First-principles data

Ga3Al5PAs7 [Pm], on the lattice of In3Al5PAs7 | PBE0-1/3 | computed smallest direct gap 2.689 eV | median energy of the optical transitions 6.027 eV